With r²SCAN+rVV10, we obtain for SiH3(NMe2) adsorbed on hydroxylated monoclinic ZrO2(-111), with 2.3 terminal OH, 2.3 bridging OH and 2.3 H2O per nm² (undissociated, 0.75 molecules/nm²) a d_min(N_ads-Zr_surf) of 2.38 Å, a d_min(H_ads-Zr_surf) of 2.07 Å, a d_min(Si_ads-O_surf) of 1.83 Å, a largest change in Si-H bond length on adsorption of 0.208 Å, a largest change in Si-N bond length on adsorption of 0.174 Å and a largest change in C-N bond length on adsorption of 0.030 Å.